DFT results

Formula & Space group & System & Method & Remark & Result \\
\hline
wurtzite Al$_{0.67}$Sc$_{0.33}$N with 4.17% Ca and 4.17% Si on the cation sublattice & - & σ = 0, single SQS configuration, Al$_{28}$Sc$_{16}$Si$_{2}$Ca$_{2}$N$_{48}$ & r²SCAN+rVV10 & - & effective coordination number of aluminum 3.9; average bond length l$_{av}$ of Al 1.910 Å; effective coordination number of scandium 4.0; average bond length l$_{av}$ of Sc 2.074 Å; effective coordination number of silicon 3.9; average bond length l$_{av}$ of Si 1.785 Å \\
sinoite (Si$_{2}$N$_{2}$O) & - & H$_\text{i}$-H$_\text{i}$ pair, charge +1, spin 1/2, about C1 symmetry, nucleus: H with 1 H at 1.52 Å, part of the defect and with the most spin & r²SCAN on HSE06 geometries & this charge is never the stable one & isotropic ¹H HFCC a$_{iso}$ 1350 MHz; axial component b of the ¹H hyperfine tensor (with A∥ = a + 2b) 4.17 MHz; spin-up minus spin-down electron count in the atom's Voronoi cell 0.734 electrons \\
amorphous In-Ga-Zn oxide (In:Ga:Zn = 2:1:1) & - & O atom (neighbours Ga at 1.91 Å (which has 4 O), Zn at 1.96 Å (4 O), In at 2.24 Å (6 O), In at 2.33 Å (6 O); 2.3 Å from the defect) at an O vacancy (charge +2; the missing O was bonded to 1 In and 2 Ga; nearest metals In at 2.0 Å, Ga at 2.6 Å, Ga at 2.7 Å, Zn at 3.1 Å and Zn at 3.3 Å) & DFT-r2SCAN & not checked against measurements; a learned potential made the glass; without the cell's charged background, about 0.2 eV higher per unit of positive charge; with the core hole its sign may differ & initial-state O 1s binding energy relative to the average for oxygen in the defect-free film 0.58 eV; O 1s binding energy shift in the initial-state approximation, relative to the same atom without the defect 0.84 eV \\
ring-opening step cyclo[CCCH$_{2}$CH$_{2}$CH(O)CH]* -> CCH$_{2}$CH$_{2}$CH(O)CHC* on the W(110) surface & - & - & harmonic transition-state theory on RPBE//rev-vdW-DF2 & - & log10 of the forward rate constant in s⁻¹ at 200 °C 4.1; log10 of the forward rate constant in s⁻¹ at 300 °C 5.7; log10 of the forward rate constant in s⁻¹ at 400 °C 6.8; log10 k$_{r}$ (s⁻¹) for the reverse reaction at 300 °C 2.7 \\
clean a-HfO$_{2}$ surface & - & MoCl5 adsorbed, surface cell area 1.19 nm² & r²SCAN+rVV10 & one patch of a glass that a learned potential made & molecular E$_{ads}$, negative for exothermic adsorption -3.35 eV \\
AlN(0001), with NH2 on three in four of the top Al atoms and NH3 on the rest & - & band of the torsion of NH2 bonded to Al (mixed with the wag of NH2 bonded to Al; the higher in wavenumber of 2 such; one mode per cell), 1.0 nm² cell & r²SCAN+rVV10 & the slab has an unscreened polarization field & assigned motion's contribution to the vibrational band 32 % \\
amorphous In-Ga oxide (In:Ga = 1:1) & - & O atom (bonded to 2 In and 2 Ga; 3.73 Å from the defect) at interstitial H (charge +1; as a hydroxyl; nearest metals In at 2.6 Å, In at 2.7 Å, In at 2.7 Å, In at 3.0 Å and Ga at 3.0 Å) & LAK on r²SCAN geometries & such values missed their lab check; a learned potential made the glass; includes a lasting rearrangement of the glass & ¹⁷O NMR quadrupolar coupling parameter C_Q 2.50 MHz \\
interstitial H inside the layer of free-standing monolayer InSe & - & - & dielectric-dependent range-separated hybrid r²SCAN & one charge is never the lowest in HSE06 (negative U); such values missed their lab check & (+1/0) level relative to the valence band maximum 2.23 eV; donor ionization energy (+1/0) 0.94 eV; (+1/0) transition level referenced to vacuum -4.71 eV; acceptor ionization energy (0/-1) 1.80 eV; (0/-1) level's depth below the conduction band minimum 1.38 eV; (0/-1) transition level referenced to vacuum -5.15 eV \\
hexagonal TaSi$_{2}$ & P6$_{2}$22, No. 180 & B$_\text{i}$ defect & LAK + defect scattering theory & not checked against measurements & Tr(Δρ$_{0}$)/(3c) (c → 0) 30.5 μΩ cm per at.% \\
oxygen vacancy near the a-Al$_{2}$O$_{3}$/a-InGa$_{3}$Zn$_{2}$O$_{8}$ interface & - & site with 2 Al and 1 Ga neighbors in amorphous Al$_{2}$O$_{3}$, 1.9 Å away from interface 1, electron chemical potential at the a-InGa$_{3}$Zn$_{2}$O$_{8}$ VBM, with respect to O$_{2}$ molecules & HISS & one site in one model; not checked against measurements & E$_{f}$ (q = +1) 1.83 eV; E$_{f}$ (q = 0) 5.48 eV \\
dehydrated amorphous SiO$_{2}$ with strained, exposed Si sites and 1.4 free OH/nm² & - & C atom (in C5HF6O2; bonded to O and 2 C; one of 2 alike) of reacted hexafluoroacetylacetone (enol) (split into C5HF6O2 (on Si) and H (on O)), adsorbate coverage of 0.69 per nm² & r²SCAN on r²SCAN+rVV10 geometries & one small patch, and a learned potential made the glass; the surface is metastable, as it has a lower form; other products may be lower & ground-state q$_{Bader}$(C) 1.10 e; Bader charge on C in the core-hole state, including the charge of the hole -0.03 e; number of electrons gained by the adsorbate on core-hole formation from Bader analysis, which overestimates the charge transfer 0.09; full span of initial-state C 1s XPS shifts within the set of like atoms (highest − lowest) 0.28 eV \\
fragmentation of an isolated RuF(CO)$_{2}$ molecule into RuF(CO)⁻ and CO upon electron attachment & - & - & CCSD(T)//ωB97X-D3(BJ) & not checked against measurements & thermochemical onset at 0 K -0.13 eV \\